Formula & Case & Theory & Remark & r(H–O) for the bond formed, product structure [angstrom] & r(Ru–H) for the bond formed, product structure [angstrom] \\
\hline
methylated amorphous SiO2 (a model of SiOCH), with 2.8 Si-CH3 and 1.4 OH per nm², carrying the product of O-H* + Ru(dmpd)2 → O-Ru(dmpd)* + Hdmpd & reaction Ru(dmpd)* + H2 → RuH(dmpd)* + H* (with that H on an atom that held the fragment), 1.45 nm² cell & r2SCAN+rVV10 & one patch of a glass that a learned potential made; the precursor's own reaction is doubtful; the slab may have a lower form & 0.97 & 1.67 \\